Crystal  Space group  Case  Theory  Remark  Result
SrGe2O5  P-1  electrons  r2SCAN+SOC  -  thermopower S with 1e+18 carriers/cm³ at 300 K -358 μV/K; thermopower S with 1e+19 carriers/cm³ at 300 K -173 μV/K; thermopower S with 1e+20 carriers/cm³ at 300 K -50 μV/K
alpha-Sb₂Te₃  -  hole transport  r2SCAN+SOC  The undoped crystal's own electrons and holes change the coefficient by 10 μV/K or more up to 10¹⁸ per cm³ at 300 K, up to 10¹⁹ at 600 K and up to 10²⁰ at 900 K, and the second set's often at heavier doping and lower temperature too. Those values hang on the gap, and on giving electrons and holes the same relaxation time. r2SCAN usually makes a gap too narrow. HSE06 gives these bands a gap of 0.05 eV  thermopower S with 1e+18 carriers/cm³ at 300 K 256 μV/K; thermopower S with 1e+19 carriers/cm³ at 300 K 250 μV/K; thermopower S with 1e+20 carriers/cm³ at 300 K 116 μV/K; thermopower S with 1e+21 carriers/cm³ at 300 K 28 μV/K
orthorhombic Na₂ZnS₂  Ibam, #72  hole transport  r2SCAN+SOC  -  thermopower S with 1e+18 carriers/cm³ at 300 K 625 μV/K; thermopower S with 1e+19 carriers/cm³ at 300 K 428 μV/K; thermopower S with 1e+20 carriers/cm³ at 300 K 242 μV/K; thermopower S with 1e+21 carriers/cm³ at 300 K 95 μV/K
orthorhombic K₂YF₅  Pnma, #62  conduction electrons  r2SCAN+SOC  -  thermopower S with 1e+18 carriers/cm³ at 300 K -417 μV/K; thermopower S with 1e+19 carriers/cm³ at 300 K -225 μV/K; thermopower S with 1e+20 carriers/cm³ at 300 K -75 μV/K
trigonal Nb₃TeI₇  P3m1, #156  conduction electrons  HSE06+SOC  -  thermopower S with 1e+18 carriers/cm³ at 300 K -534 μV/K; thermopower S with 1e+19 carriers/cm³ at 300 K -339 μV/K; thermopower S with 1e+20 carriers/cm³ at 300 K -171 μV/K; thermopower S with 1e+21 carriers/cm³ at 300 K -58 μV/K
YAP (YAlO₃)  -  conduction electrons  r2SCAN+SOC  -  thermopower S with 1e+18 carriers/cm³ at 300 K -634 μV/K; thermopower S with 1e+19 carriers/cm³ at 300 K -436 μV/K; thermopower S with 1e+20 carriers/cm³ at 300 K -239 μV/K; thermopower S with 1e+21 carriers/cm³ at 300 K -70 μV/K
hexagonal CuAuAl₂O₄  P6̄m2, #187  hole transport  HSE06+SOC  -  thermopower S with 1e+18 carriers/cm³ at 300 K 612 μV/K; thermopower S with 1e+19 carriers/cm³ at 300 K 414 μV/K; thermopower S with 1e+20 carriers/cm³ at 300 K 224 μV/K; thermopower S with 1e+21 carriers/cm³ at 300 K 67 μV/K
monoclinic C₁₆H₁₆CdO₁₀S  C2, #5  conduction electrons  HSE06+SOC  The electrons are so heavy that they may hop rather than move in bands, which the calculation assumes  thermopower S with 1e+18 carriers/cm³ at 300 K -728 μV/K; thermopower S with 1e+19 carriers/cm³ at 300 K -529 μV/K; thermopower S with 1e+20 carriers/cm³ at 300 K -330 μV/K; thermopower S with 1e+21 carriers/cm³ at 300 K -119 μV/K